* a shorted capacitor of polar (Pca21) Hf0.5Zr0.5O2 (111) between Rh(111) electrodes, 6 cation planes thick, ordered alloy, fcc Rh strained to fit the film, abrupt single-domain model, polarization counted from cubic fluorite, with 1 O added for each outermost cation at its top interface, polarized away from the top interface: TASK on r²SCAN+rVV10 geometries (remark: not checked against measurements) out-of-plane electric field in the film (negative if it opposes the polarization) -5.3 MV/cm